Ti3CN2 (space group Immm, orthorhombic) | PBEsol | electronic DOS in a window of about ±0.2 eV centered on the Fermi energy 0.350 states/eV per atom
MnNi2Ge2 (space group Cmcm, orthorhombic), (001) slab, 14.9 Å thick layer | PBE | electronic DOS in a window of about ±0.2 eV centered on the Fermi energy 0.568 states/eV per atom | degree of spin polarisation around E_F 1.44 % | maximum local spin moment 3.297 Bohr magnetons